PBEsol (partly with r²SCAN force constants) + T-matrix and Boltzmann transport gives Y substituting for Si in 4H-SiC (4H, Si(k) site, q = -1, defect concentration 1×10²⁰ cm⁻³, free-carrier scattering neglected, directionally averaged) (remark: the same calculation in r2SCAN missed its lab check on dopants that give free carriers; from a small supercell, whose images affect the defect strongly) a LTC at 300 K with the defect modelled solely by its mass difference ΔM of 192 W m⁻¹ K⁻¹.
r²SCAN + T-matrix and Boltzmann transport gives B in an interstitial position in wurtzite AlN (q = +1, w/o free-carrier scattering, directional avg.) (remark: this method missed its lab check on dopants that give free carriers; the defect's scattering is probably a little low) a lattice contribution to the thermal conductivity at 300 K with 1 × 10¹⁷ defects per cm³ of 344 W m⁻¹ K⁻¹, a lattice thermal conductivity at 300 K for a defect concentration of 1 × 10¹⁸ cm⁻³ of 337 W m⁻¹ K⁻¹, a lattice heat conductivity for 1 × 10¹⁹ defects per cubic centimeter at 300 K of 288 W m⁻¹ K⁻¹, a lattice contribution to the thermal conductivity at 300 K with 1 × 10²⁰ defects per cm³ of 162 W m⁻¹ K⁻¹ and a κ$_{L}$ at 300 K with 1 × 10²¹ defects/cm³ of 61.4 W m⁻¹ K⁻¹.
HSE06 (partly with r²SCAN force constants) + T-matrix and Boltzmann transport predicts that C substituting for Si in zinc-blende GeSi (F$\bar{4}$3m) (ordered model, charge q = 0, n$_{def}$ = 1×10²⁰ cm⁻³) (remark: the same calculation in r2SCAN missed its lab check; the real, disordered material conducts heat much less well) has a LTC at 300 K with the defect modelled solely by its mass difference ΔM of 126 W m⁻¹ K⁻¹ and a lattice thermal conductivity κ$_{L}$ at 300 K including only the force-constant perturbation of the defect of 94.4 W m⁻¹ K⁻¹.
HSE06 (partly with r²SCAN force constants) + T-matrix and Boltzmann transport predicts that Na in an interstitial position in alpha-Al$_{2}$O$_{3}$ (R$\bar{3}$c) (defects of charge +1 at 1×10²⁰ cm⁻³, no scattering by free electrons or holes, mean over crystal directions) (remark: the same calculation in r2SCAN missed its lab check on dopants that give free carriers; the defect's scattering is probably a little low) has a phonon thermal conductivity at 300 K including only the defect's force-constant perturbation and not its mass of 32.5 W m⁻¹ K⁻¹.